Calculated properties

[hybrid DFT (HSE06)] Ta5WRu4(110) slab [P4/mmm, #123], 6.8 Å film (remark: doubtful: it includes the strain energy of another functional's geometry): specific surface energy = 2.52 J m⁻²
[DFT (r2SCAN)] Ga4AlAs5 [Cm, #8]: calculated max. energy gap near EF = 1.248 eV, calculated electronic gap between occupied and empty levels = 1.248 eV; vs measured: Al0.2Ga0.8As (alloy, F-43m): band gap 1.76 eV (film, low temperature, -400 mV bias, photocurrent onset)
[HISS+SOC] MgCdSeTe [R3m], (11-20) surface, 11.0 Å film: calculated smallest direct gap = 2.662 eV
[DFT (PBEsol)] Ir8Al [I4/mmm, #139]: electronic DOS in a window of about ±0.2 eV centered on the Fermi energy = 1.026 states/eV per atom
[r²SCAN+SOC] Ta2W3Mo4(11-20) slab [P-3m1, #164], 8.9 Å film: work function = 4.64 eV
[DFT (PBEsol)] TaVNi6 [Pmm2, #25]: calculated Eg = 0.00 eV
[DFT (PBEsol)] Sr3Ca2Sb3 [P6_3/mcm, #193], neutral point defect O_{i}, 32-atom cell: electronic DOS in a window of about ±0.4 eV centered on the Fermi energy = 0.255 states/eV per atom
[TASK] MgY2F8 [C2/m], (001) surface, 12.9 Å film: E_vac − E_VBM = 8.31 eV
[DFT (PBEsol)] CdGeP2 chalcopyrite, point defect Sn_{P}, 1 in 16 (remark: doubtful): substitutional energy = 1.32 eV
[DFT (r2SCAN)] La4BBrCl4 [C2/m, #12]: cell volume per atom = 31.1 Å³/atom
[hybrid DFT (HSE06)] BaSrCaPbSe4 [P2/m]: mixing enthalpy with respect to P2/m Sr2CaPbSe4 and P2/m Ba2CaPbSe4 = 14.18 meV per atom
[N12] WMo2CrN4 [P-6m2, #187], point defect P_{N} (next to 3 Mo and 3 W), 1 in 16: substitutional energy = 1.73 eV
[DFT (r2SCAN)] Cs2NaLuAt6 [Fm-3m, #225], neutral point defect Na_{At}, 30-atom cell, from the pure elements: defect formation enthalpy ΔHf = 3.87 eV
[DFT (PBEsol)] Zr2ZnAl, (100) film, about 11 Å thick ({110} on the underlying tetragonal axes): calculated Eg = 0.00 eV
[PET-OMat-S (machine-learned potential)] BSi2P [I-42d], Zn substituting for B, 1 in 10: substitutional energy = 2.31 eV
[DFT (r2SCAN)] BaPdCuGa2 [P4/nmm], (110) surface, 6.5 Å film: specific surface energy = 0.81 J m⁻²
[r²SCAN+rVV10] Ni2AgCuIn8(110) slab [P422, #89], 9.3 Å film: calculated Eg = 0.00 eV
[HSE06+D3(BJ)] Hf3TaS2Te5Se [Pm, #6]: cell volume per atom = 25.0 Å³/atom
[HSE06+D3] Pd2Se3 [Cmcm, #63], sheet, 1 layer: calculated smallest direct gap = 1.456 eV
[DFT (r2SCAN)] LaPdAgSn2 [P4/nmm], (100) surface, 9.1 Å film: electronic DOS in a window of about ±0.2 eV centered on the Fermi energy = 0.639 states/eV per atom
[HISS] Sc5ZrAu4(110) slab [P4/mmm, #123], 4.7 Å film: calculated Eg = 0.00 eV
[optPBE-vdW] Pb3Hf2SnO9 [P3m1], Sb substituting for Pb (site 3 of 3), 1 in 9 (remark: doubtful: it includes the strain energy of another functional's geometry): substitutional energy = 2.25 eV
[BEEF-vdW] TiMnPd6Zn8 [I4/mmm] (remark: doubtful): cell volume per atom = 14.9 Å³/atom
[hybrid DFT (HSE06)] AlVO4 [Cmcm]: cell volume per atom = 10.8 Å³/atom
[hybrid DFT (HSE06)] Cd4HgSSe4(100) slab [Imm2, #44], 6.4 Å film: mean nearest-neighbour distance = 2.578 angstrom, slab thickness d between the centres of the outermost atoms = 4.755 angstrom, minimum nearest-neighbour distance = 2.489 angstrom
[hybrid DFT (HSE06)] Zr3RhCo2Ga3, (10-10) film, about 12 Å thick (on the ordered crystal's own axes), with Fe for the outermost Co: calculated Eg = 0.00 eV
[SOGGA] LaScIn [P4/nmm], Cd substituting for In, 1 in 8: electronic DOS in a window of about ±0.4 eV centered on the Fermi energy = 1.248 states/eV per atom
[hybrid DFT (HSE06)] Ca2Hf2Ge2O9Cl [P1, #1], middle pair (remark: doubtful: it includes the strain energy of another functional's geometry): pair association energy (negative favors association) = -3.297 eV
[DFT (PBEsol)] RhNiP(10-10) slab [P-62m, #189], 5.1 Å film: work function = 4.97 eV
[vdW-DF-cx] Mg2Cd3STe4(11-20) slab [R3m, #160], 8.9 Å film (remark: doubtful: it includes the strain energy of another functional's geometry): specific surface energy = 0.40 J m⁻²
[DFT-LDA] PuPd2Si2 [I4/mmm], (100) surface, 8.1 Å film (remark: not the ground state): work function = 4.28 eV
[AM05] Mg4Sc5Rh [P4/mmm], (110) surface, 9.2 Å film: electronic DOS in a window of about ±0.2 eV centered on the Fermi energy = 1.222 states/eV per atom